DFT results

* gas-phase ligand-exchange reaction Co(CH2CHCH2)(CO)3 + SiH2Cl2 → CoCl(CO)3 + SiH2ClCH2CHCH2: r²SCAN-D4//ωB97X-D3(BJ) (remark: not checked against measurements; part of the path wasn't followed, so the barrier may be higher) enthalpy barrier at 298 K with respect to the free reactants on the singlet potential energy surface 163.4 kJ mol⁻¹
* gas-phase reaction GaMe2(nPr) → GaHMe2 + propene: r²SCAN-D4//PBE0-D3(BJ) (remark: the same calculation in ωB97M-V missed its lab check) enthalpy of activation, ΔH‡, at T = 298 K for one step 118.4 kJ mol⁻¹
* the gas-phase reaction Al(CH3)2I → Al(CH2)I + CH4: CCSD(T)//PBE0-D3(BJ) (remark: the same calculation in ωB97M-V missed its lab check on main-group barriers) ΔH‡ at 298 K for one step 333.1 kJ mol⁻¹
* abstraction reaction TiCl4 + H → TiCl3 + HCl in the gas phase: r²SCAN-D4//ωB97X-D3(BJ) (remark: the same calculation in ωB97M-V missed its lab check on activation energies) activation enthalpy at 298 K relative to the separated reactants on the doublet surface 5.3 kJ mol⁻¹
* gas-phase ligand-exchange reaction Ta(CH3)3Cl2 + Si2H6 → TaH(CH3)2Cl2 + CH3SiH2SiH3: ωB97M-V//ωB97X-D3(BJ) (remark: not checked against measurements) enthalpy barrier at 298 K with respect to the free reactants on the singlet potential energy surface 111.9 kJ mol⁻¹
* the gas-phase reaction TaBr5 + H2 → TaHBr4 + HBr: ωB97M(2)//PBE0-D3(BJ) (remark: not checked against measurements) ΔH‡ (298 K), one step, relative to separated reactants 110.7 kJ mol⁻¹
* gas-phase reaction MoHF5 → MoF4 + HF: ωB97M(2)//PBE0-D3(BJ) (remark: not checked against measurements; the products need a change of spin) enthalpy of activation, ΔH‡, at T = 298 K for one step 67.1 kJ mol⁻¹
* the gas-phase abstraction WF6 + SiCl3 → WF5 + SiCl3F: PW6B95-D3(BJ)//ωB97X-D3(BJ) (remark: the same calculation in ωB97M-V missed its lab check on activation energies; strong spin-orbit coupling is left out) activation enthalpy at 298 K relative to the separated reactants on the doublet surface -3.0 kJ mol⁻¹
* the gas-phase reaction Sc(N(CH3)2)3 → ScH(N(CH3)2)2 + CH3NCH2: PBE0-D3(BJ) (remark: the same calculation in ωB97M-V missed its lab check on main-group barriers; the saddle lies below the separated products) ΔH‡ at 298 K for one step 115.7 kJ mol⁻¹, transition-state entropy relative to reactants at 298 K and 1 bar, one step 7 J/(mol K)
* gas-phase reaction SeH(OiPr) → Se + iPrOH: ωB97M-V//PBE0-D3(BJ) (remark: not checked against measurements; the products need a change of spin) enthalpy of activation, ΔH‡, at T = 298 K for one step 165.7 kJ mol⁻¹, single-step barrier height in Gibbs free energy at 298 K and 1 bar 167 kJ mol⁻¹, single-step barrier height in Gibbs free energy at 500 K and 1 bar 167 kJ mol⁻¹, single-step barrier height in Gibbs free energy at 700 K and 1 bar 168 kJ mol⁻¹
* gas-phase reaction TeH(OEt) → TeH2 + MeCHO: CCSD(T)//PBE0-D3(BJ) (remark: not checked against measurements) enthalpy of activation, ΔH‡, at T = 298 K for one step 253.7 kJ mol⁻¹
* gas-phase reaction Mg(OtBu)2 → Mg(OH)(OtBu) + Me2C=CH2: ωB97M-V//PBE0-D3(BJ) (remark: not checked against measurements) enthalpy of activation, ΔH‡, at T = 298 K for one step 261.7 kJ mol⁻¹, single-step barrier height in Gibbs free energy at 298 K and 1 bar 255 kJ mol⁻¹, single-step barrier height in Gibbs free energy at 500 K and 1 bar 251 kJ mol⁻¹, single-step barrier height in Gibbs free energy at 700 K and 1 bar 246 kJ mol⁻¹
* gas-phase reaction SiBr4 + HF → SiFBr3 + HBr: CCSD(T)//PBE0-D3(BJ) (remark: not checked against measurements; the barrier from the reactants' complex may be much higher) ΔH‡ (298 K), one step, relative to separated reactants 134.5 kJ mol⁻¹
* gas-phase silyl group transfer between Ga(CH3)3 and SiH4 producing Ga(SiH3)(CH3)2 and CH4: ωB97M-V//ωB97X-D3(BJ) (remark: not checked against measurements) enthalpy barrier at 298 K with respect to the free reactants on the singlet potential energy surface 149.9 kJ mol⁻¹
* homogeneous gas-phase protolytic reaction between Zn(CH3)2 and HCl producing Zn(CH3)Cl and CH4: PW6B95-D3(BJ)//ωB97X-D3(BJ) (remark: the same calculation in ωB97M-V missed its lab check on activation energies) enthalpy barrier at 298 K with respect to the free reactants on the singlet potential energy surface 27.8 kJ mol⁻¹
* gas-phase protolysis SiH3N(CH3)2 + CH3OH → SiH2(N(CH3)2)(OCH3) + H2: PW6B95-D3(BJ)//ωB97X-D3(BJ) (remark: the same calculation in ωB97M-V missed its lab check on activation energies) enthalpy barrier at 298 K with respect to the free reactants on the singlet potential energy surface 108.5 kJ mol⁻¹
* gas-phase reaction Ru(chd)(CO)2 + cyclo[NHSiH2NHSiH2] → RuH(cyclo[NSiH2NHSiH2])(chd)(CO)2, second reactant: a molecular model of a silazane ring of two Si; surface modeled: silicon nitride; chd: 1,3-cyclohexadiene: ωB97M-V//ωB97X-D3(BJ) (remark: not checked against measurements; a structure keeps a stray imaginary mode) enthalpy barrier at 298 K with respect to the free reactants on the singlet potential energy surface 62.5 kJ mol⁻¹
* gas-phase reaction HfI4 + Si(OH)(OSiH3)3 → Hf(OH)I3 + SiI(OSiH3)3, second reactant: a molecular model of a lone silanol; surface modeled: silica: PW6B95-D3(BJ)//ωB97X-D3(BJ) (remark: not checked against measurements; the saddle lies below the separated products; another of the model's groups binds in the highest saddle, which may lie too low) enthalpy barrier at 298 K with respect to the free reactants on the singlet potential energy surface 2.0 kJ mol⁻¹
* gas-phase reaction WBr5 + NH3 → WBr4(NH2) + HBr: CCSD(T)//PBE0-D3(BJ) (remark: not checked against measurements; spin-orbit coupling is treated only roughly; the barrier from the reactants' complex may be much higher) ΔH‡ (298 K), one step, relative to separated reactants 27.6 kJ mol⁻¹
* gas-phase oxidative addition Ir(MeCp) + H2O → IrH(MeCp)(OH): PW6B95-D3(BJ)//ωB97X-D3(BJ) (remark: the same calculation in ωB97M-V missed its lab check on activation energies; strong spin-orbit coupling is left out) activation enthalpy at 298 K relative to the separated reactants on the triplet surface -32.1 kJ mol⁻¹
* gas-phase reaction Al(iPr-amd)3 + H2O → Al(OH)(iPr-amd)2 + HiPr-amd, iPr-amd: N,N'-diisopropylacetamidinato: ωB97M(2)//PBE0-D3(BJ) (remark: not checked against measurements; the barrier from the reactants' complex may be much higher) ΔH‡ (298 K), one step, relative to separated reactants 49.4 kJ mol⁻¹
* the gas-phase reaction HfCpCl3 + Si(NH2)(OSiH3)3 → Hf(NH2)Cl3 + Si(OSiH3)3(cyclo[CHCHCHCHCH]), second reactant: a molecular model of an amino group on oxide; surface modeled: silicon oxynitride: PW6B95-D3(BJ)//ωB97X-D3(BJ) (remark: not checked against measurements; the saddle lies below the separated products; another of the model's groups binds in the highest saddle, which may lie too low) enthalpy barrier at 298 K with respect to the free reactants on the singlet potential energy surface 90.3 kJ mol⁻¹
* gas-phase reaction SbH2(OMe) → SbH + MeOH: ωB97M(2)//PBE0-D3(BJ) (remark: not checked against measurements; the products need a change of spin) enthalpy of activation, ΔH‡, at T = 298 K for one step 195.7 kJ mol⁻¹
* the gas-phase reaction SiH3Me + H2O → SiH2Me(OH) + H2: r²SCAN-D4//PBE0-D3(BJ) (remark: not checked against measurements; the barrier from the reactants' complex may be much higher) ΔH‡ (298 K), one step, relative to separated reactants 134.2 kJ mol⁻¹
* gas-phase reaction ScH3 + H2O → ScH2(OH) + H2: PBE0-D3(BJ) (remark: not checked against measurements; the reactants first form a complex; the barrier from the reactants' complex may be much higher) ΔH‡ (298 K), one step, relative to separated reactants -113.2 kJ mol⁻¹, ΔS^‡ of the elementary step at 298 K and 1 bar, vs. separated reactants -132 J/(mol K)
* the gas-phase reaction Cu(iPr-amd) → Cu(CH3) + CH3CH(CH3)NC(CH3)NCHCH3, iPr-amd: N,N'-diisopropylacetamidinate: PBE0-D3(BJ) (remark: the same calculation in ωB97M-V missed its lab check on main-group barriers; the saddle lies below the separated products) ΔH‡ at 298 K for one step 90.2 kJ mol⁻¹, transition-state entropy relative to reactants at 298 K and 1 bar, one step -20 J/(mol K)
* WCl5 + SiH3N(CH3)2 → W(N(CH3)2)Cl4 + SiH3Cl (ligand exchange, gas phase): ωB97M-V//ωB97X-D3(BJ) (remark: not checked against measurements; strong spin-orbit coupling is left out) activation enthalpy at 298 K relative to the separated reactants on the doublet surface -7.6 kJ mol⁻¹
* the gas-phase reaction InCl2(OMe) → InHCl2 + HCHO: ωB97M-V//PBE0-D3(BJ) (remark: not checked against measurements) enthalpy of activation, ΔH‡, at T = 298 K for one step 135.3 kJ mol⁻¹, single-step barrier height in Gibbs free energy at 298 K and 1 bar 140 kJ mol⁻¹, single-step barrier height in Gibbs free energy at 500 K and 1 bar 142 kJ mol⁻¹, single-step barrier height in Gibbs free energy at 700 K and 1 bar 144 kJ mol⁻¹
* gas-phase reaction Mo(EtCp)(CO)2(NO) + NH3 → Mo(NH2)(CO)2(NO) + EtCpH: CCSD(T)//PBE0-D3(BJ) (remark: not checked against measurements; the saddle lies below the separated products; the barrier from the reactants' complex may be much higher) ΔH‡ (298 K), one step, relative to separated reactants 175.4 kJ mol⁻¹
* gas-phase reaction Al(C2H5)2(dmap) → Al(CH3N(CH3)CHCH(CH3)O)(C2H5) + C2H6, dmap: 1-dimethylamino-2-propoxide: optB88-vdW//PBE0-D3(BJ) (remark: the same calculation in ωB97M-V missed its lab check on main-group barriers) ΔH‡ at 298 K for one step 231.0 kJ mol⁻¹
* vapor-phase conversion of RhCl(PF3)2 into RhH(NH2)Cl(PF3)2 via NH3 oxidative addition: CCSD(T)//ωB97X-D3(BJ) (remark: the same calculation in ωB97M-V missed its lab check on activation energies; its basis overbinds saddles with such heavy atoms, so the barrier is probably too low) enthalpy barrier at 298 K with respect to the free reactants on the singlet potential energy surface 42.5 kJ mol⁻¹
* homogeneous gas-phase protolytic reaction between AlF3 and HI producing AlF2I and HF: PW6B95-D3(BJ)//ωB97X-D3(BJ) (remark: the same calculation in ωB97M-V missed its lab check on activation energies; the saddle lies below the separated products) enthalpy barrier at 298 K with respect to the free reactants on the singlet potential energy surface -9.5 kJ mol⁻¹